Simulation summary

With r2SCAN, we obtain for Pd solute atom at the [1-10]-axis Σ11 symmetric tilt CSL boundary on the (113) plane of fcc Rh (substituting for Rh 1.3 Å from the boundary plane, one solute atom per 0.84 nm²) (remark: this method missed its lab check) a segregation energy from a substitutional site in bulk Rh (negative if bound) of -0.07 eV.
With r2SCAN, we obtain for Sn at the coincidence interface of Rh(111) with N-terminated TiN(111) (substituting on the most compressed Rh site, one solute atom per 1.00 nm², matched at 16:13 surface cells, rotated by 13.9°, TiN strained by -0.4% and -0.4%) (remark: not checked against measurements; an idealized interface, with no sites tried inside the TiN) a segregation energy from a substitutional site in bulk Rh (negative if bound) of 0.30 eV.